Computed values

Q: What does r²SCAN give for the (10-11) facet of Ti4SiN3 [P6_3/mmc]?
A: The surface energy is 1.93 J/m^2.

Q: What does r²SCAN give for the (10-12) facet of Mo2Ti2GeC3 [P6_3/mmc]?
A: The surface energy is 1.94 J/m^2.

Q: What does r2SCAN+rVV10 give for the (1-10) facet of Zn5Rb22As10O [P-1]?
A: The surface energy is 0.26 J/m^2.

Q: What does r²SCAN give for the (113) facet of PdNi6Si [P4/mmm]?
A: The surface energy is 2.04 J/m^2.

Q: What does r²SCAN give for the (11-20) facet of Ba5Ag2TeO14P2 [R-3m]?
A: The surface energy is 0.66 J/m^2.

Task: estimate the r²SCAN result for the (112) facet of Be4Ni3Co2Si2 [Immm].
Answer: surface energy 2.31 J/m^2

Q: What does r²SCAN give for the (010) facet of BeZnTe2 [Pna2_1]?
A: The surface energy is 0.32 J/m^2.

Q: What does r²SCAN give for the (112) facet of TaThN3 [Pnma]?
A: The surface energy is 1.54 J/m^2.

Q: What does r²SCAN give for the (103) facet of HfCd2O4 [P4_122] (remark: may be polar)?
A: The surface energy is 1.25 J/m^2.

Task: estimate the r2SCAN+rVV10 result for the (012) surface of BiNiSe [Pmn21].
Answer: surface energy 0.71 J/m^2

Task: estimate the r²SCAN result for the (115) facet of InAu3AgPd5 [P4/nmm].
Answer: surface energy 1.18 J/m^2

Q: What does r²SCAN give for the (11-20) facet of Mo2Nb3Ge3C [P6_3/mcm]?
A: The surface energy is 1.98 J/m^2.